Formula  Space group  Case  Method  Result
EuSrS2  P4/mmm  -  PBE  density 4.749 g/cm³; mean distance to the nearest neighbour 2.981 Å; lattice constant a 4.216 Å; lattice constant c 5.974 Å; mean distance from the S site to its 6 nearest neighbours 2.983 Å
tetragonal SnTiSr2O6  P4/mmm  -  PET-OMAD-S+D3(BJ) (machine-learned potential)  volume 12.3 Å³/atom
hexagonal Cu10HfSr  P6/mmm  +0.75% (10-10) biaxial strain  LDA  energy relative to the unstrained cell 0.822 meV/atom; mean in-plane stress, positive in tension 1.486 GPa
TaMoPt4Si6  Pm  -  PBE  lattice constant a 5.532 Å; lattice constant b 3.554 Å; lattice constant c 9.291 Å; density 11.14 g/cm³; mean distance to the nearest neighbour 2.462 Å; β of the conventional cell 90.14 °